Simulation summary

At the a learned potential, on slabs that it relaxed and DFT didn't level, KLi5Nb6O12 (P-3m1) shows an area fraction of the dominant facet family in the Wulff shape (MLIP-relaxed slabs, no DFT relaxation) of 62 %, an elongation of the Wulff construction from slabs optimized with a machine learning interatomic potential but not with DFT of 1 and a sphericity Ψ of the Wulff construction from slabs optimized with a machine-learned interatomic potential and not with DFT of 0.72.